{"compound": "LaIr₂Zn₂", "space_group": "P4/mmm, tetragonal", "method": "r²SCAN", "mean Bader basin volume V_Bader of La [Å³]": 20.3, "mean Bader basin volume V_Bader of Ir [Å³]": 22.9, "mean Bader basin volume V_Bader of Zn [Å³]": 14.2}
{"compound": "Ba₃Zn₄Ga₂", "space_group": "C2/m, monoclinic", "method": "r²SCAN", "remark": "metallic, and in good metals electrons carry most of the heat", "Pugh ratio (K/G)": 3.40, "longitudinal speed of sound [km s⁻¹]": 3.05, "shear wave velocity [km s⁻¹]": 1.40, "Debye sound velocity vD [km s⁻¹]": 1.58, "ΘD [K]": 153, "theoretical minimum κL [W/(m K)]": 0.35}
{"compound": "TlFeBr₂F", "space_group": "P4/mmm, tetragonal", "method": "r²SCAN+U", "first-neighbor distance r(Fe–F) [Å]": 1.97, "first-neighbor distance r(Fe–Br) [Å]": 2.73, "first-neighbor distance r(Tl–Br) [Å]": 3.37}
{"compound": "Zr₅Co₂Ga", "space_group": "I4/mcm, tetragonal", "method": "r²SCAN", "density of states at the Fermi energy [per eV per atom]": 0.83}